Simulation summary

Calculations on the gas-phase dissociative ionization e⁻ + TiCl(OH)3 → TiCl(OH)2⁺ + OH + 2 e⁻ with B2GP-PLYP-D3(BJ)//ωB97X-D3(BJ) (remark: not checked against measurements) yield a 0 K thermochemical threshold energy of 12.34 eV.
Calculations on the reaction RhCl(PF3)2* + Al(CH3)2* → Al(CH3)2Cl* + Rh(PF3)2* on Rh(211) with rev-vdW-DF2 (remark: this method puts whole depositions too far uphill; a bond is so stretched that an adsorbate may be little more than its pieces) yield a reaction energy E_rxn, non-interacting separate adsorbates of -0.02 eV.
With harmonic transition-state theory on r2SCAN+rVV10//rev-vdW-DF2, we obtain for the elementary step CH3CHCH2* → CH2CHCH2* + H* at the Al/Co-terminated (110) surface of CoAl (remark: the same calculation in rev-vdW-DF2 missed its lab check on barriers; the slab's lower magnetic state isn't used) a log10 k_fwd (s⁻¹) at 200 °C of 8.3, a log10 k_fwd (s⁻¹) at 300 °C of 9.2, a log10 k_fwd (s⁻¹) at 400 °C of 9.8, a base-10 logarithm of the per-site reverse rate constant in s⁻¹ at 300 °C and unit coverages of 6.0 and a log10 of the reaction probability per incident gas molecule at 300 °C of 0.0.
Calculations on the reaction SiHN(C(CH3)(NCH3))(CH3)* → Me-amd* + SiH* on Ru(0001) (Me-amd: N,N'-dimethylacetamidinate) with harmonic transition-state theory on r2SCAN+rVV10//rev-vdW-DF2 (remark: the same calculation in rev-vdW-DF2 missed its lab check on barriers) yield a log10 k_fwd (s⁻¹) at 200 °C of 10.1, a log10 k_fwd (s⁻¹) at 300 °C of 10.8, a log10 k_fwd (s⁻¹) at 400 °C of 11.3 and a base-10 logarithm of the per-site reverse rate constant in s⁻¹ at 300 °C and unit coverages of 7.9.
With ωB97M-V//ωB97X-D3(BJ), we obtain for the gas-phase dissociation ZrCp(NMe2)2⁺ → Zr(NMe2)2 + Cp⁺ (remark: not checked against measurements; a ground state's spin is unsure; spin-contaminated) a dissociation energy D_0 of 7.55 eV.
With ωB97M-V//PBE0-D3(BJ), we obtain for the gas-phase reaction SeHF → Se + HF (remark: not checked against measurements; spin-contaminated; the products need a change of spin) an enthalpy of activation at 298 K (one step) of 202.9 kJ/mol, a G_TS − G_reactants at 298 K and 1 bar, single step of 202 kJ/mol, a G_TS − G_reactants at 500 K and 1 bar, single step of 202 kJ/mol and a G_TS − G_reactants at 700 K and 1 bar, single step of 202 kJ/mol.
With PBE0-D3(BJ) on r2SCAN+rVV10 geometries, we obtain for one Kr atom in HfO2 (amorphous) (most favorable site in one cell, center to nearest glass atom 2.45 Å before insertion, shortest contact after insertion 2.68 Å for Kr–O) (remark: not checked against measurements; a learned potential made the glass) a ΔE_sol (free gas → dissolved state, negative if exothermic) of 1.25 eV.
Calculations on perovskite SrHfO3 with 2 Ta for Hf and 1 Sr vacancy in 8 formula units (lowest arrangement found, stress-free, space group P1, pseudocubic axes a ≤ b ≤ c) with DFT-PBEsol (remark: not checked against measurements; includes local shifts around the defects) yield a polar displacement parallel to a averaged over hafnium sites of 0.003 angstrom, a site-averaged Hf polar displacement δ_b of 0.006 angstrom and a mean polar off-centring of hafnium along the c axis of 0.019 angstrom.